Simulation summary

formula  system  theory  remark  migration energy of the substitutional fluorine–rhodium vacancy complex along [-101] [eV]  migration energy of the substitutional fluorine–rhodium vacancy complex along [1-21] [eV]  migration activation energy E$_{m}$ of the F interstitial along [-101] [eV]  migration activation energy E$_{m}$ of the F interstitial along [1-21] [eV]
F diffusion along the coincidence interface of Rh(111) with Ti-terminated TiN(111)  matched at 16:13 surface cells, rotated by 13.9°, TiN strained by -0.4% and -0.4%  PBEsol  the same calculation in r2SCAN missed its lab check; an idealized interface  2.51  2.51  1.80  1.80